Compound & System & Theory & Bond length r(Al–H) at the defect centre (64-site cell, one-point Brillouin-zone sampling) [Å] \\
\hline
zincblende zinc sulfide & Al$_{Zn}$-H$_{i}$ complex, q = 0, C3v & PBEsol at r2SCAN's lattice & 1.663 \\